We ran transition-state theory on HSE06-D3(BJ)//r2SCAN+rVV10 on the reaction SiMe2(nBu)(NMe2) → SiC8H21N(H)* (in which the surface's O-H bond parts, with what it took from the surface in brackets; SiMe2(nBu)(NMe2) = butyl(dimethylamino)dimethylsilane) on amorphous SiO2 with 4.1 OH per nm² (1.45 nm² cell, gas at 10 Pa) (remark: r2SCAN+rVV10 missed its lab check on sticking probabilities; one patch of a glass that a learned potential made; the product can fall back, so it assumes a further step that takes 1 s; the saddle may be that of another motion; the slab has a lower form) and found that its log10 of the net rate per site in s⁻¹, ignoring competing reactions (150 °C) is 1.3, its log10 of the net rate per site in s⁻¹, ignoring competing reactions (250 °C) is -2.0, its log10 of the net rate per site in s⁻¹, ignoring competing reactions (350 °C) is -4.3 and its log10 of the net rate per site in s⁻¹, ignoring competing reactions (450 °C) is -5.9.